First-principles data

rhombohedral BaHf(BO3)2 (R-3c, rhombohedral), Al_{Hf}, in the growth that favours it most / r2SCAN with HSE06 band edges (remark: further charges may be stable) / defect formation energy of the 0 charge state for E_F at the valence band edge 1.47 eV / defect formation energy of the -1 charge state for E_F at the valence band edge 2.99 eV
C18H32CdN6O8 (C2), F on O's site, site 4c at 0.07 0.29 0.31, in equilibrium with the phases into which the crystal would decompose / r2SCAN+rVV10 with HSE06 band edges / defect formation energy of the +1 charge state for E_F at the valence band edge -0.77 eV
orthorhombic strontium yttrium oxide (Cmcm, orthorhombic), Gd_{Y}, in the growth that favours it most / r2SCAN with HSE06 band edges / defect formation energy of the 0 charge state for E_F at the valence band edge 0.04 eV
Li2Ti6O13 (C2/m), Nb on Ti's site, site 4i at 0.12 0 0.09, in the growth that favours it most / r2SCAN with HSE06 band edges (remark: further charges may be stable) / defect formation energy of the +1 charge state for E_F at the valence band edge -3.69 eV
Tb2Ti2O5S2 (I4/mmm), Al on Ti's site, in the growth that favours it most / r2SCAN with HSE06 band edges / defect formation energy of the 0 charge state for E_F at the valence band edge 1.45 eV / defect formation energy of the -1 charge state for E_F at the valence band edge 1.46 eV
triclinic Ca4TiN4 (P-1, triclinic), Nb_{Ti}, in the growth that favours it most / r2SCAN with HSE06 band edges (remark: further charges may be stable) / defect formation energy of the +1 charge state for E_F at the valence band edge -2.18 eV
orthorhombic ordered Sr0.25Ca0.75Te (Cmmm, orthorhombic), Mn_{Ca}, site 2b at 0.5 0 0, in the growth that favours it most / r2SCAN+rVV10 with HSE06 band edges / defect formation energy of the +2 charge state for E_F at the valence band edge 0.68 eV / defect formation energy of the +1 charge state for E_F at the valence band edge 0.36 eV / defect formation energy of the 0 charge state for E_F at the valence band edge 0.42 eV
ferroelectric barium aluminate, La_{Ba}, site 2a at 0 0 0, in the growth that favours it most / r2SCAN with HSE06 band edges (remark: further charges may be stable) / defect formation energy of the +1 charge state for E_F at the valence band edge -3.73 eV
rhombohedral HgCd2O3 (R-3m, rhombohedral), F_{O}, site 3b at 0 0 0.5, in equilibrium with the phases into which the crystal would decompose / r2SCAN with HSE06 band edges (remark: further charges may be stable) / defect formation energy of the 0 charge state for E_F at the valence band edge -0.01 eV
BaSr2GaO4F (I4/mcm), N on O's site, in the growth that favours it most / r2SCAN with HSE06 band edges / defect formation energy of the +1 charge state for E_F at the valence band edge 0.36 eV
CaGeO3 wollastonite (P-1), Sb on Ge's site, site 2i at 0.23 0.11 0.32, in the growth that favours it most / r2SCAN with HSE06 band edges / defect formation energy of the +1 charge state for E_F at the valence band edge -1.29 eV / defect formation energy of the 0 charge state for E_F at the valence band edge 1.86 eV / defect formation energy of the -1 charge state for E_F at the valence band edge 5.35 eV
triclinic ordered PbZr0.75Ti0.25O3 (P1, triclinic), Pb_{Zr}, site 1a at 0.64 0.69 0.88, in the growth that favours it most / r2SCAN with HSE06 band edges / defect formation energy of the 0 charge state for E_F at the valence band edge 0.77 eV
monoclinic Mg5CdO6 (C2/m, monoclinic), Co_{Mg}, site 2a at 0 0 0, in the growth that favours it most / r2SCAN with HSE06 band edges / defect formation energy of the 0 charge state for E_F at the valence band edge 0.23 eV
orthorhombic YAgSe2 (P2_12_12_1, orthorhombic), Se_{i}, in the growth that favours it most / r2SCAN with HSE06 band edges (remark: further charges may be stable) / defect formation energy of the -2 charge state for E_F at the valence band edge 3.35 eV
Bi2W2O9 (Pbcn), W on Bi's site, in the growth that favours it most / r2SCAN with HSE06 band edges (remark: further charges may be stable) / defect formation energy of the +3 charge state for E_F at the valence band edge -5.81 eV / defect formation energy of the +2 charge state for E_F at the valence band edge -3.13 eV
ZnInGaO4 (R3m), interstitial K, in the growth that favours it most / r2SCAN with HSE06 band edges / defect formation energy of the +1 charge state for E_F at the valence band edge 1.37 eV / defect formation energy of the 0 charge state for E_F at the valence band edge 4.35 eV